Simulation summary

Task: estimate the r²SCAN+rVV10 result for the polar Pca2₁ phase of Hf0.5Zr0.5O2 with 3.12 cat.% Ba and compensating vacancies on 1.56% of O sites (Zr16Hf15BaO63 SQS (one configuration), (111) film, in-plane strain +2% biaxial, single domain, long axis labelled 1, polarization axis labelled 3 with its sense taken from the fluorite parent) (remark: not checked against measurements).
Answer: elastic tensor component C44 82 GPa, elastic tensor component C55 68 GPa and elastic tensor component C66 103 GPa

Task: estimate the ωB97X-D3(BJ) result for the oxidative addition reaction Pt(CH3)2(CO)2 + SiH4 → PtH(SiH3)(CH3)2(CO)2 in the gas phase.
Answer: Pt Hirshfeld charge (first reactant) 0.27 e, Si–H interatomic distance for the bond undergoing reaction in the second reactant 1.48 Å, Mayer bond order (MBO) of the reactive Si–H bond in the second reactant 0.96 and silicon partial charge in reactant 2 (Hirshfeld scheme) 0.29 e

Q: What does ωB97X-D3(BJ) give for vapor-phase HCHO addition to RuO4 producing RuO2(HCOO)(OH)?
A: The entropy change of the reaction at 298 K and 1 bar is -133.8 J/(mol K) and the ZPE correction to ΔH_rxn is 12.4 kJ/mol.

Task: estimate the HSE06 on r²SCAN geometries result for an O atom (bonded to 2 In and 1 Ga; 2.74 Å from the defect) at interstitial H (charge +1; as a hydroxyl; nearest metals In at 2.5 Å, Ga at 2.5 Å, Zn at 2.5 Å, In at 2.5 Å and In at 3.0 Å) in amorphous InGaZnO4 (remark: such values missed their lab check; a learned potential made the glass; the sign means little, as η is near 1).
Answer: nuclear quadrupole coupling constant C_Q of ¹⁷O 3.94 MHz

Task: estimate the B2GP-PLYP-D3(BJ)//ωB97X-D3(BJ) result for gaseous CBr2I2 (name: dibromodiiodomethane) (remark: not checked against measurements).
Answer: adiabatic ionization energy (rearranged cation) 9.04 eV, EA_vert 1.25 eV, adiabatic electron affinity (EA_a) 1.87 eV and vertical photodetachment energy of the anion 2.63 eV

Task: estimate the ωB97M-V/SMD//B3LYP-D4 result for the aqueous cleavage of the Ge-O bond of Ge(OH)3-OGe(OH)3 (a cluster model of GeO2) by HF2⁻ with NH4⁺ (3 further explicit waters, etchant at 1 mol/L, its parts already together, associative path) (remark: this method missed its lab check; in ωB97M-V/SMD it lies below a neighboring minimum, so is no barrier from that side).
Answer: relative Gibbs energy of TS2 (hydrogen transfer, 25 °C, separated reactants as zero) 4.3 kJ/mol

Q: What does r²SCAN on HSE06 geometries give for nitrogen replacing oxygen neighboring nitrogen replacing oxygen in wurtzite ZnO (P63mc, no. 186) (charge -1, spin 1/2, about Cs symmetry, nucleus: Zn with 1 N at 1.93 Å and 3 O at 2.00 to 2.01 Å, 1.93 Å from the atom with the most spin, mean of 2 alike)?
A: The quadrupole coupling constant of ⁶⁷Zn is -19.6 MHz and the net spin within the atom's Voronoi cell is 0.007 electrons.

Task: estimate the scalar-relativistic CCSD(T) result for a free pair of neutral gallium and strontium atoms (lowest electronic state found, head-on collision, vs. center-of-mass energy) (remark: not checked against measurements).
Answer: r_min at 1 eV 2.386 Å, r_min at 3 eV 2.104 Å, r_min at 10 eV 1.738 Å, r_min at 30 eV 1.404 Å, r_min at 100 eV 1.083 Å and r_min at 300 eV 0.828 Å

Task: estimate the rev-vdW-DF2 result for NH2NH on Ru(10-15).
Answer: shortest N–Ru bond length between adsorbate and surface 2.12 Å, N–H bond distance in the adsorbate 1.03 Å and r(N–N) within the adsorbate 1.45 Å

Task: estimate the r²SCAN+rVV10 result for dicarbonyl(cyclopentadienyl)(ethyl)ruthenium adsorbed on a full inhibitor layer of acetylacetone (enol) (bound by Hacac + NH2* → C5H7O2* + NH3; 3.4 per nm²) on amorphous Si3N4 with 4.3×10¹⁴ cm⁻² NH2 and 4.3×10¹⁴ cm⁻² NH (A = 1.16 nm² per cell) (remark: one patch of a glass that a learned potential made; the slab has a lower form).
Answer: shortest distance from the molecule's H to an inhibitor's O 2.37 Å, Δz of the precursor's Ru from the undisturbed layer's top heavy atom, positive above it 2.2 Å and net Bader charge of the adsorbed molecule -0.01 e

Task: estimate the optB88-vdW//r²SCAN+rVV10 result for the reaction O-[C5H15N2Si]* + MoO2Cl2 → O-MoOCl2(O[C5H15N2Si])* at a full inhibitor layer of tris(dimethylamino)(methyl)silane (bound by SiMe(NMe2)3 + H* → SiC5H15N2* + C2H7N; 1.4 per nm²), less one molecule per cell, on a-SiO2 slab with 4.1 surface OH per nm² (A = 1.45 nm² per cell) (remark: not checked against measurements; one patch of a glass that a learned potential made; the slab has a lower form).
Answer: apparent activation energy relative to the separated reactants 1.26 eV, ETS − EIS, with the adsorbed state as initial state (IS) 2.16 eV and reaction energy to the adsorbed products, relative to the separated reactants -0.16 eV

Task: estimate the RPBE at r²SCAN's lattice result for nitrogen replacing carbon neighboring sulfur replacing carbon in 4H-SiC (4H host, defect with charge +1 and Cs point-group symmetry).
Answer: ⟨d(N–Si)⟩ (defect N, 3 neighbors, 96-site cell, 1 k-point) 1.858 Å